Simulation summary

1. Y$_{8}$GaSe$_{4}$S$_{3}$ (#166), substitutional iodine impurity at the selenium site (I$_\text{Se}$) (site 2 of 2), 1 out of 8: HSE06 hybrid DFT ΔE$_{sub}$ 2.41 eV
2. Li2AgTlCl6 (R3), tin at the thallium position (Sn_{Tl}), 1 out of 4: r2SCAN+D3(BJ)-ATM ΔE$_{sub}$ -0.57 eV
3. CaF2 (Fm-3m): SG4 (remark: doubtful: it includes the strain energy of another functional's geometry) formation energy -3.85 eV/atom; vs observed: formation enthalpy = -1215 kJ/mol (298.15 K)
4. MnFe$_{2}$Ga (#71): r2SCAN meta-GGA magnetic moment per atom 1.73 μ_B/atom
5. NbRh (Pmma), (100) surface, 20.4 Å film: SG4 work function φ 4.17 eV
6. Pt$_{2}$AuCu$_{5}$ (#139): r2SCAN meta-GGA V/N 13.3 A^3/atom
7. β-aluminum titanate, substitutional phosphorus impurity at the aluminum site (P$_\text{Al}$), 1 out of 12: HSE06 hybrid DFT (remark: doubtful: the cell isn't fully relaxed) ΔE$_{sub}$ 5.57 eV
8. cubic perovskite strontium ferrate(IV) (#221), substitutional potassium impurity at the strontium site (K$_\text{Sr}$), 1 out of 8: r2SCAN meta-GGA a 3.819 Å, average distance from the impurity site to the 12 nearest atoms 2.746 Å, change in cell volume per atom -0.508 %
9. MoCo$_{2}$Ni (#119): DFT (PBEsol) electronic density of states near the Fermi level (within about 0.4 eV) 1.119 states/eV per atom, spin polarisation in the vicinity of the Fermi level -27.00 %, largest atomic spin magnetic moment 0.716 Bohr magnetons
10. InSiCN (P3m1): PBE0 theoretical electronic band gap 3.42 eV
11. Ti$_{8}$ZnSb$_{2}$ (0 0 1) (#12), 12.7 Å thin film: r2SCAN meta-GGA mean NN distance 2.780 Å, separation of the film's two opposite outermost atomic planes 11.66 Å, shortest interatomic distance 2.708 Å
12. MgZr$_{2}$N (#160), neutral oxygen in an interstitial position (O$_\text{i}$), 28-atom simulation cell, with respect to the elemental phases: SevenNet-l3i5 (machine-learned potential) formation enthalpy -4.74 eV
13. Ca$_{2}$OCl$_{2}$ (#164): HSE06+D3 theoretical electronic band gap 5.80 eV
14. Zr2N (P-3m1), (10-10) surface, 5.6 Å film: DFT (PBEsol) surface energy per unit area 2.41 J/m²
15. Co2PdSe4 (C2/m): PET-OMat-S (machine-learned potential) v$_{t}$ (polycrystal) 2.018 km s⁻¹, Θ$_{D}$ (elastic) 257.1 K
16. AuIn$_{8}$ (#139): PET-MAD-S 1.6 (machine-learned potential) V/N 24.6 A^3/atom